First-principles data

According to PBEsol, O at the 70° (10 -6 -4 1)/(8 -6 -2 -9) asymmetric GB in hcp Ru (lowest arrangement found, 7.94 solute atoms per nm²) (remark: not checked against measurements; the solute changed the boundary's structure) has a segregation energy from its most stable site in bulk Ru (negative if bound) (mean per solute atom) of -2.78 eV.